Within PBEsol, aluminum at the gallium position in tetragonal Cu7GaSi2 in I4/mmm (1 in 5) is found to have a density of states within about 0.4 eV of the Fermi level of 0.306 states/eV per atom.
Within r2SCAN, a neutral vacant copper site (next to 1 Ca, 12 Cu and 1 Si) in triclinic CaCu11Si in P-1 (26-atom cell) is found to have a density of states within about 0.4 eV of the Fermi level of 0.312 states/eV per atom.
orthorhombic Zr2Ir2SiGe in Pmn2_1 was studied in PBEsol, where its density of states within about 0.4 eV of the Fermi level equals 0.540 states/eV per atom, its shear modulus (Hill average) equals 108.7 GPa, its Young's modulus (Hill average) equals 278.2 GPa, its highest zone-centre vibration of the computed cell equals 379.4 cm⁻¹, its energy of mixing from ZrIrGe and ZrIrSi in the Pnma structure equals 0.600 meV/atom and its Poisson's ratio (Hill average) equals 0.280.
Within HSE06, cadmium at the aluminum position in monoclinic LaNiAl in P2_1/c (1 in 8) is found to have a density of states within about 0.4 eV of the Fermi level of 0.441 states/eV per atom.
Within HSE06, hexagonal Mg2IrAl3 in P6_3/mmc is found to have a density of states within about 0.4 eV of the Fermi level of 0.329 states/eV per atom.
triclinic Ti2Sn3S6Se4 in P-1 was studied in LDA, where its density of states within about 0.4 eV of the Fermi level equals 0.271 states/eV per atom.
Within rev-vdW-DF2, tetragonal Sr2Rh3PtGa4 in P-4m2 is found to have a density of states within about 0.4 eV of the Fermi level of 0.415 states/eV per atom.
Within r2SCAN, silver at the ruthenium position in hexagonal Mo2Ru3Ni3 in P-6m2 (1 in 9) is found to have a density of states within about 0.4 eV of the Fermi level of 0.795 states/eV per atom.
A neutral zirconium-on-platinum antisite defect in hexagonal Zr2PtGa3 in P6_3/mmc (36-atom cell) was studied in HSE06, where its density of states within about 0.4 eV of the Fermi level equals 0.587 states/eV per atom.
Within r2SCAN, a neutral Ge interstitial in AuCu2GeTe4 in I-42m (32-atom cell) is found to have a density of states within about 0.4 eV of the Fermi level of 0.291 states/eV per atom.
Within PBEsol, Ag substituting for Au (5-fold site) in Sr2Au3Sn4Ge in C222 (1 in 9) is found to have a density of states within about 0.4 eV of the Fermi level of 0.343 states/eV per atom.
Within TM, niobium at the tantalum position in orthorhombic Zr3TaSi2 in Fmm2 (1 in 6) is found to have a density of states within about 0.4 eV of the Fermi level of 0.468 states/eV per atom.
Lead at the silver position in tetragonal AgAu2InSb2 in P-4m2 (1 in 4) was studied in r2SCAN, where its density of states within about 0.4 eV of the Fermi level equals 0.344 states/eV per atom.
triclinic AgHgF6 in P-1 was studied in PBEsol, where its density of states within about 0.4 eV of the Fermi level equals 0.255 states/eV per atom.
Within MVS, monoclinic CoPd2Ni5 in C2/m is found to have a density of states within about 0.4 eV of the Fermi level of 1.212 states/eV per atom, a spin polarisation near the Fermi level of -75.80 % and a largest spin moment on one atom of 2.011 μB.
Within PBEsol, zirconium at the tungsten position (next to 6 Si, 2 Ti and 4 W) in orthorhombic W2Ti3V3Si8 in Pmm2 (1 in 4) is found to have a density of states within about 0.4 eV of the Fermi level of 0.580 states/eV per atom.
Within WC+SOC, Au in Fm-3m is found to have a density of states within about 0.4 eV of the Fermi level of 0.295 states/eV per atom.
Within OFR2, O substituting for N in Fe6Ga2N in P4/mmm (1 in 4) is found to have a density of states within about 0.4 eV of the Fermi level of 0.698 states/eV per atom, a spin polarisation near the Fermi level of -27.32 %, a net spin moment of the cell of 53.88 μB and a largest spin moment on one atom of 2.616 μB.
Within MS0, cubic ZrNi4Ag in F-43m is found to have a density of states within about 0.4 eV of the Fermi level of 0.617 states/eV per atom.
A neutral vacant silver site in cubic SrPdAg4 in F-43m (24-atom cell) was studied in r2SCAN, where its density of states within about 0.4 eV of the Fermi level equals 0.293 states/eV per atom.
orthorhombic YTa7Se4 in Amm2 (middle pair) was studied in rev-vdW-DF2, where its density of states within about 0.4 eV of the Fermi level equals 0.610 states/eV per atom.
Within r2SCAN+D3(BJ)-ATM, Sc6Te5BrS6 in C2/m (close pair) is found to have a density of states within about 0.4 eV of the Fermi level of 0.248 states/eV per atom.
Within rVV10, trigonal Hf4Pd4Te15Cl in P3m1 is found to have a density of states within about 0.4 eV of the Fermi level of 0.445 states/eV per atom.
Within PBEsol, lithium at the molybdenum position (12-fold site) in tetragonal Mo3B2 in P4/mbm (1 in 18) is found to have a density of states within about 0.4 eV of the Fermi level of 0.473 states/eV per atom.
Within LAK, tetragonal Pd2MgAl in P4/mmm is found to have a density of states within about 0.4 eV of the Fermi level of 0.364 states/eV per atom.
Within optB86b-vdW, tetragonal MgPd4In3 in I4/mmm is found to have a density of states within about 0.4 eV of the Fermi level of 0.352 states/eV per atom.
A neutral hafnium-on-aluminum antisite defect in trigonal Hf3PdNiAuAl3 in P3 (27-atom cell) was studied in HSE06, where its density of states within about 0.4 eV of the Fermi level equals 0.381 states/eV per atom.
Within LDA, iron at the cobalt position in tetragonal MnCoNi2 in P4/mmm (25% Fe) is found to have a density of states within about 0.4 eV of the Fermi level of 1.418 states/eV per atom, a spin polarisation near the Fermi level of 15.84 %, a net spin moment of the cell of 18.96 μB and a largest spin moment on one atom of 2.383 μB.
rhombohedral La2AsTe in R-3m was studied in rMS-RPBEl, where its density of states within about 0.4 eV of the Fermi level equals 0.413 states/eV per atom.
Mg substituting for Ag in AgCu4AuSn2 in Amm2 (1 in 4) was studied in PBEsol, where its density of states within about 0.4 eV of the Fermi level equals 0.258 states/eV per atom.
Within r2SCAN, neutral carbon in an interstitial position in orthorhombic MnAl2 in Fddd (24-atom cell) (remark: doubtful) is found to have a density of states within about 0.4 eV of the Fermi level of 0.452 states/eV per atom, a spin polarisation near the Fermi level of -27.54 %, a net spin moment of the cell of 10.8 μB and a largest spin moment on one atom of 2.789 μB.
Within r2SCAN, S substituting for Te (next to 1 Bi and 5 Sn) in Sn4BiTe5 in I4/m (1 in 15) (remark: doubtful: the cells may differ in a second way, such as a distortion that only some of them made, so their differences needn't come from the stated change) is found to have a density of states within about 0.4 eV of the Fermi level of 0.308 states/eV per atom.